DFT results

According to DFT-r2SCAN, trigonal Co-Pd-Cu-Sn compound CoPd$_3$Cu$_2$Sn$_6$ in P-3m1 has a density of states within about 0.4 eV of the Fermi level of 0.465 states/eV per atom. At the DFT-PBE level, Lu2ScIn9 in P-3m1 (-2.4% biaxial strain in the (11-20) plane, other dimensions held) shows a density of states within about 0.4 eV of the Fermi level of 0.426 states/eV per atom and a mean in-plane stress, positive in tension of -3.459 GPa.